Calculated properties

- beta-strontium carbodiimide: GW (G0W0 from r2SCAN) calculated electronic band gap 5.51 eV
- Y3Ir3Al intermetallic [Cmcm]: r²SCAN real relative permittivity (n² − k²) at 633 nm -3.3, ε_2 at 633 nm 17
- C8H12Br4CuN6 [P2_1/c]: r2SCAN+rVV10 H 1s PDOS per atom integrated over occupied states 0.5, mean energy of the filled hydrogen 1s states measured from the valence band edge -7.35 eV, Br 4p PDOS per atom integrated over occupied states 5.6, mean energy of the filled bromine 4p states measured from the valence band edge -1.61 eV
- rubidium potassium oxide (RbK5O3) [C2/m]: r2SCAN+rVV10 energy above hull (E_hull) 91 meV atom⁻¹, energy of cohesion 2.66 eV per atom, ρ 2.36 g/cm3